DFT results

Task: estimate the HSE06 on r2SCAN geometries result for an O atom (bonded to 3 In; 3.85 Å from the defect) at an O vacancy (charge +2; the missing O was bonded to 4 In and 1 Ga; nearest metals Ga at 2.2 Å, In at 2.2 Å, In at 2.4 Å, In at 2.5 Å and In at 2.6 Å) in amorphous indium gallium oxide with an atomic In:Ga ratio of 3:1 (remark: such values missed their lab check; a learned potential made the glass; includes a lasting rearrangement of the glass).
Answer: quadrupole coupling C_Q of ¹⁷O -3.31 MHz

Q: What does HSE06 on r2SCAN geometries give for an O atom (bonded to 3 In and 1 Zn; 2.57 Å from the defect) at interstitial H (charge -1; as H on metal; nearest metals Ga at 1.6 Å, Zn at 1.8 Å, Ga at 2.9 Å, In at 3.0 Å and Ga at 3.2 Å) in InGaZnO4 (amorphous) (remark: such values missed their lab check; a learned potential made the glass; usually not the lowest form at this charge)?
A: The quadrupole coupling C_Q of ¹⁷O is -2.25 MHz.

Q: What does LAK on r2SCAN geometries give for an O atom (bonded to 4 In; 3.16 Å from the defect) at interstitial H (charge -1; as H on metal; nearest metals In at 1.8 Å, In at 2.2 Å, Zn at 2.4 Å, In at 2.5 Å and In at 3.1 Å) in amorphous multicomponent oxide with In, Ga and Zn cations in a mole ratio of 4:2:3 (remark: such values missed their lab check; a learned potential made the glass; usually not the lowest form at this charge)?
A: The quadrupole coupling C_Q of ¹⁷O is 2.35 MHz.

Q: What does LAK on r2SCAN geometries give for an O atom (bonded to 3 Zn; 2.97 Å from the defect) at an O vacancy holding one H (charge -1; as H on metal; the missing O was bonded to 2 Ga and 2 Zn; nearest metals Ga at 1.3 Å, Zn at 1.8 Å, Zn at 2.0 Å, Zn at 3.1 Å and Ga at 3.6 Å) in amorphous multicomponent oxide with In, Ga and Zn cations in a mole ratio of 1:3:6 (remark: such values missed their lab check; a learned potential made the glass; metals trap two of the electrons, and in HSE06 such forms are almost never as stable as charge +1; includes a lasting rearrangement of the glass)?
A: The quadrupole coupling C_Q of ¹⁷O is 3.93 MHz.

Q: What does HSE06 on r2SCAN geometries give for an O atom (bonded to 4 Zn; to 1 In and 3 Zn without the defect; 3.54 Å from the defect) at an O vacancy (charge 0; the missing O was bonded to 4 Zn; nearest metals Zn at 1.5 Å, Zn at 1.8 Å, Zn at 1.9 Å, Zn at 3.2 Å and Zn at 3.3 Å) in amorphous multicomponent oxide with In, Ga and Zn cations in a mole ratio of 1:1:4 (remark: such values missed their lab check; a learned potential made the glass)?
A: The quadrupole coupling C_Q of ¹⁷O is -1.49 MHz.

Q: What does r2SCAN with semicore states give for an O atom (bonded to 4 In at 2.08 to 2.19 Å) in amorphous multicomponent oxide with In, Ga and Zn cations in a mole ratio of 2:2:1 (quenched, defect-free, sample ID 7) (remark: such values missed their lab check; a learned potential made the glass)?
A: The quadrupole coupling C_Q of ¹⁷O is 1.29 MHz.

Q: What does r2SCAN with semicore states give for an O atom (bonded to 1 In and 3 Zn at 1.97 to 2.14 Å) in amorphous multicomponent oxide with In, Ga and Zn cations in a mole ratio of 2:1:3 (quenched, defect-free, sample ID 1) (remark: such values missed their lab check; a learned potential made the glass)?
A: The quadrupole coupling C_Q of ¹⁷O is -2.49 MHz.

Task: estimate the r2SCAN result for an O atom (bonded to 1 In and 3 Zn; 3.31 Å from the defect) at an O vacancy (charge +2; the missing O was bonded to 3 In; nearest metals In at 2.2 Å, In at 2.9 Å, In at 3.0 Å, Zn at 3.1 Å and Ga at 3.6 Å) in amorphous multicomponent oxide with In, Ga and Zn cations in a mole ratio of 2:1:2 (remark: such values missed their lab check; a learned potential made the glass).
Answer: quadrupole coupling C_Q of ¹⁷O -4.34 MHz and field-gradient asymmetry η 0.23

Task: estimate the HSE06 on r2SCAN geometries result for an O atom (bonded to 1 In and 2 Ga; 3.27 Å from the defect) at an O vacancy holding two H (charge +2; as one H on metal and a hydroxyl; the missing O was bonded to 1 In and 2 Ga; nearest metals Ga at 1.6 Å, Ga at 2.0 Å, In at 2.6 Å, Ga at 3.2 Å and Ga at 3.3 Å) in amorphous multicomponent oxide with In, Ga and Zn cations in a mole ratio of 1:4:1 (remark: such values missed their lab check; a learned potential made the glass).
Answer: quadrupole coupling C_Q of ¹⁷O 5.12 MHz

Task: estimate the r2SCAN result for an O atom (bonded to 4 In; 3.33 Å from the defect) at interstitial H (charge +1; as a hydroxyl; nearest metals In at 2.6 Å, Zn at 2.6 Å, In at 2.7 Å, In at 2.9 Å and In at 3.0 Å) in amorphous indium zinc oxide with an atomic In:Zn ratio of 1:1 (remark: such values missed their lab check; a learned potential made the glass; includes a lasting rearrangement of the glass).
Answer: quadrupole coupling C_Q of ¹⁷O -1.57 MHz and field-gradient asymmetry η 0.74

Q: What does r2SCAN give for an O atom (bonded to 2 Ga and 1 Zn; 3.74 Å from the defect) at interstitial H (charge -1; as a hydroxyl; nearest metals Zn at 2.3 Å, Zn at 2.4 Å, Ga at 2.5 Å, In at 2.7 Å and In at 3.0 Å) in amorphous In-Ga-Zn oxide (In:Ga:Zn = 1:2:1) (remark: such values missed their lab check; a learned potential made the glass; metals trap two of the electrons, and in HSE06 such forms are almost never as stable as charge +1)?
A: The quadrupole coupling C_Q of ¹⁷O is 5.52 MHz and the field-gradient asymmetry η is 0.31.

Q: What does r2SCAN give for an O atom (bonded to 2 In and 1 Ga; 3.76 Å from the defect) at interstitial H (charge +1; as a hydroxyl; nearest metals Ga at 2.5 Å, In at 2.5 Å, In at 2.5 Å, Zn at 2.7 Å and In at 3.3 Å) in amorphous In-Ga-Zn oxide (In:Ga:Zn = 4:1:1) (remark: such values missed their lab check; a learned potential made the glass)?
A: The quadrupole coupling C_Q of ¹⁷O is 4.56 MHz and the field-gradient asymmetry η is 0.10.

Task: estimate the r2SCAN result for an O atom (bonded to 2 In and 2 Zn; 3.39 Å from the defect) at interstitial H (charge +1; as a hydroxyl; nearest metals Zn at 2.5 Å, Zn at 2.6 Å, Zn at 2.6 Å, Zn at 2.9 Å and Zn at 3.0 Å) in amorphous multicomponent oxide with In, Ga and Zn cations in a mole ratio of 1:1:2 (remark: such values missed their lab check; a learned potential made the glass; includes a lasting rearrangement of the glass).
Answer: quadrupole coupling C_Q of ¹⁷O -1.58 MHz and field-gradient asymmetry η 0.85

Task: estimate the r2SCAN result for an O atom (bonded to 3 In; 3.96 Å from the defect) at interstitial H (charge +1; as a hydroxyl; nearest metals In at 2.5 Å, In at 2.7 Å, In at 2.7 Å, In at 2.9 Å and Ga at 2.9 Å) in amorphous multicomponent oxide with In, Ga and Zn cations in a mole ratio of 3:2:1 (remark: such values missed their lab check; a learned potential made the glass).
Answer: quadrupole coupling C_Q of ¹⁷O 3.72 MHz and field-gradient asymmetry η 0.49

Q: What does HSE06 on r2SCAN geometries give for an O atom (bonded to 1 In, 1 Ga and 1 Zn; 2.93 Å from the defect) at interstitial H (charge -1; as H on metal; nearest metals Ga at 1.7 Å, Ga at 1.7 Å, Ga at 2.8 Å, Ga at 3.1 Å and Zn at 3.3 Å) in amorphous multicomponent oxide with In, Ga and Zn cations in a mole ratio of 2:1:1 (remark: such values missed their lab check; a learned potential made the glass; usually not the lowest form at this charge)?
A: The quadrupole coupling C_Q of ¹⁷O is 5.34 MHz.

Q: What does LAK on r2SCAN geometries give for an O atom (bonded to 3 Ga; 3.54 Å from the defect) at interstitial H (charge -1; as H on metal; nearest metals Ga at 1.6 Å, Zn at 1.8 Å, Ga at 3.0 Å, Ga at 3.3 Å and Zn at 3.4 Å) in amorphous multicomponent oxide with In, Ga and Zn cations in a mole ratio of 1:3:2 (remark: such values missed their lab check; a learned potential made the glass; usually not the lowest form at this charge)?
A: The quadrupole coupling C_Q of ¹⁷O is 4.72 MHz.

Task: estimate the HSE06 on r2SCAN geometries result for an O atom (bonded to 2 In and 1 Ga; to 2 In and 2 Ga without the defect; 3.73 Å from the defect) at interstitial H (charge -1; as a hydroxyl; nearest metals Ga at 2.4 Å, Zn at 2.7 Å, Ga at 2.8 Å, Zn at 2.8 Å and Zn at 3.0 Å) in amorphous multicomponent oxide with In, Ga and Zn cations in a mole ratio of 3:1:1 (remark: such values missed their lab check; a learned potential made the glass; it may ionize in a larger cell; metals trap two of the electrons, and in HSE06 such forms are almost never as stable as charge +1; includes a lasting rearrangement of the glass).
Answer: quadrupole coupling C_Q of ¹⁷O 3.59 MHz

Task: estimate the HSE06 on r2SCAN geometries result for an O atom (bonded to 2 In and 1 Ga; 3.96 Å from the defect) at interstitial H (charge -1; as a hydroxyl; nearest metals In at 2.5 Å, Ga at 2.5 Å, In at 2.6 Å, In at 2.6 Å and In at 2.9 Å) in amorphous indium gallium oxide with an atomic In:Ga ratio of 2:1 (remark: such values missed their lab check; a learned potential made the glass; it may ionize in a larger cell; metals trap two of the electrons, and in HSE06 such forms are almost never as stable as charge +1; includes a lasting rearrangement of the glass).
Answer: quadrupole coupling C_Q of ¹⁷O 4.75 MHz

Task: estimate the r2SCAN result for an O atom (bonded to 2 Ga and 2 Zn; 3.31 Å from the defect) at an O vacancy (charge 0; the missing O was bonded to 1 Ga and 2 Zn; nearest metals Ga at 1.5 Å, Zn at 1.6 Å, Zn at 2.0 Å, Ga at 3.1 Å and Zn at 3.6 Å) in amorphous gallium zinc oxide with an atomic Ga:Zn ratio of 1:2 (remark: such values missed their lab check; a learned potential made the glass).
Answer: quadrupole coupling C_Q of ¹⁷O -2.65 MHz and field-gradient asymmetry η 0.73

Task: estimate the LAK on r2SCAN geometries result for an O atom (bonded to 3 In and 1 Zn; 3.70 Å from the defect) at an O vacancy (charge +2; the missing O was bonded to 1 In and 3 Zn; nearest metals Zn at 2.0 Å, Zn at 2.3 Å, In at 2.6 Å, Zn at 2.7 Å and Zn at 3.3 Å) in amorphous In-Zn oxide (In:Zn = 1:3) (remark: such values missed their lab check; a learned potential made the glass).
Answer: quadrupole coupling C_Q of ¹⁷O 2.34 MHz

Task: estimate the r2SCAN result for an O atom (bonded to 2 In and 2 Zn at 1.93 to 2.35 Å) in amorphous multicomponent oxide with In, Ga and Zn cations in a mole ratio of 3:1:2 (quenched, defect-free, sample ID 6) (remark: such values missed their lab check; a learned potential made the glass).
Answer: quadrupole coupling C_Q of ¹⁷O -1.67 MHz and field-gradient asymmetry η 0.57

Task: estimate the LAK on r2SCAN geometries result for an O atom (bonded to 4 Zn; 3.07 Å from the defect) at interstitial H (charge -1; as H on metal; nearest metals Zn at 1.7 Å, Zn at 1.8 Å, Zn at 2.6 Å, Zn at 3.3 Å and Zn at 3.3 Å) in amorphous gallium zinc oxide with an atomic Ga:Zn ratio of 1:5 (remark: such values missed their lab check; a learned potential made the glass; usually not the lowest form at this charge).
Answer: quadrupole coupling C_Q of ¹⁷O 2.57 MHz

Q: What does r2SCAN give for an O atom (bonded to 2 Ga and 1 Zn; 3.40 Å from the defect) at an O vacancy holding one H (charge -1; as H on metal; the missing O was bonded to 2 Ga and 1 Zn; nearest metals Ga at 1.3 Å, Ga at 2.0 Å, Zn at 2.1 Å, Ga at 3.1 Å and Ga at 3.3 Å) in amorphous gallium zinc oxide with an atomic Ga:Zn ratio of 2:1 (remark: such values missed their lab check; a learned potential made the glass; metals trap two of the electrons, and in HSE06 such forms are almost never as stable as charge +1)?
A: The quadrupole coupling C_Q of ¹⁷O is 5.21 MHz and the field-gradient asymmetry η is 0.72.

Q: What does r2SCAN give for an O atom (bonded to 2 In and 1 Ga; 2.80 Å from the defect) at interstitial H (charge -1; as a hydroxyl; nearest metals In at 2.6 Å, Ga at 2.7 Å, In at 2.7 Å, In at 3.1 Å and Zn at 3.2 Å) in amorphous In-Ga-Zn oxide (In:Ga:Zn = 10:1:1) (remark: such values missed their lab check; a learned potential made the glass; metals trap two of the electrons, and in HSE06 such forms are almost never as stable as charge +1; includes a lasting rearrangement of the glass)?
A: The quadrupole coupling C_Q of ¹⁷O is 5.24 MHz and the field-gradient asymmetry η is 0.12.